Computed values

## BaSr (space group P63/mmc), neutral N interstitial, 36-atom cell
LDA results
DOS near E_F (about ±0.4 eV): 1.247 states/eV per atom

## Zr4Ru5Ga (space group P4/mmm, no. 123), Zr_{Ru}⁰ defect (site 1 of 3), 40-atom host supercell
PBEsol results
DOS near E_F (about ±0.4 eV): 0.484 states/eV per atom

## TaNbCo5Ni (space group P4/mmm, no. 123)
PBEsol results
DOS near E_F (about ±0.4 eV): 0.954 states/eV per atom

## Sc2SeS (space group P6_3/mmc, no. 194)
r2SCAN results
DOS near E_F (about ±0.4 eV): 0.395 states/eV per atom

## HfTaSnS6 (space group P3m1), neutral Ta vacancy, 36-atom cell
MS-B86bl results
DOS near E_F (about ±0.4 eV): 0.197 states/eV per atom

## MgCu5 (space group P6/mmm, no. 191), Mn_{Mg} defect, on 1 of 6 sublattice sites
HSE06 results
DOS near E_F (about ±0.4 eV): 0.267 states/eV per atom
spin polarisation near the Fermi level: -0.66 %
total spin moment m_s of the cell: 4.609 μ_B
largest atomic spin magnetic moment: 4.667 μ_B

## Ti5Sn3 (space group P6_3/mcm, no. 193), As_{Sn} defect, 16.7% As doping
vdW-DF results
DOS near E_F (about ±0.4 eV): 0.917 states/eV per atom

## HfPd2Cu (space group Pmmn, no. 59), Zr_{Hf} defect, on 1 of 8 sublattice sites
r2SCAN results
DOS near E_F (about ±0.4 eV): 0.391 states/eV per atom

## YTaGe (space group P4/nmm), Ga substituting for Ge, 1 in 8
r2SCAN results
DOS near E_F (about ±0.4 eV): 0.700 states/eV per atom

## zirconium disilicide (space group C2/c, no. 15)
r2SCAN+rVV10+SOC results
DOS near E_F (about ±0.4 eV): 0.254 states/eV per atom

## Zr2TaRh (space group P4/mmm, no. 123), W_{Ta} defect, on 1 of 8 sublattice sites
PBEsol results
DOS near E_F (about ±0.4 eV): 0.880 states/eV per atom

## C15 Laves phase TaV2
HSE06 results
DOS near E_F (about ±0.4 eV): 1.120 states/eV per atom

## Pd7ZnAs2Te2 (space group I4/mmm, no. 139), Va_{Pd}⁰ defect (10-fold site), 24-atom host supercell
r2SCAN results
DOS near E_F (about ±0.4 eV): 0.415 states/eV per atom

## Pt3O4 (space group Pm-3n)
r2SCAN results
DOS near E_F (about ±0.4 eV): 0.619 states/eV per atom

## PtNi3CuAl3 (space group P4mm, no. 99)
rev-vdW-DF2 results
DOS near E_F (about ±0.4 eV): 0.417 states/eV per atom

## Y3GaSi3 (space group Imm2, no. 44), Va_{Si}⁰ defect (7-fold site), 35-atom host supercell
r2SCAN+SOC results
DOS near E_F (about ±0.4 eV): 0.511 states/eV per atom

## ScCo2ZnGe2 (space group P-3m1), Cd substituting for Zn, 1 in 6
HSE06 results
DOS near E_F (about ±0.4 eV): 0.434 states/eV per atom

## Mg3Y3PdCuGa (space group P3), neutral Ga-on-Mg antisite, 27-atom cell
HSE06 results
DOS near E_F (about ±0.4 eV): 0.572 states/eV per atom

## YIn3N4 (space group Pm-3m, no. 221)
LDA results
DOS near E_F (about ±0.4 eV): 0.232 states/eV per atom

## NbPt5Cu2 (space group C2/m)
r2SCAN results
DOS near E_F (about ±0.4 eV): 0.584 states/eV per atom

## NiSe2 (space group I41/amd), Pt substituting for Ni, 1 in 8
HSE06 results
DOS near E_F (about ±0.4 eV): 0.193 states/eV per atom

## ZrGe (space group Pnma), Al substituting for Ge, 1 in 16
LDA results
DOS near E_F (about ±0.4 eV): 0.348 states/eV per atom

## TiNbWN3 (space group P-6), neutral Ti vacancy, 36-atom cell
HSE06 results
remark: doubtful: the average over energy may be far from the value at the Fermi level itself, and can even change the other way
DOS near E_F (about ±0.4 eV): 0.093 states/eV per atom

## La2BiS (space group R-3m, no. 166), Se_{S} defect, 14.3% Se doping
PBEsol results
DOS near E_F (about ±0.4 eV): 0.468 states/eV per atom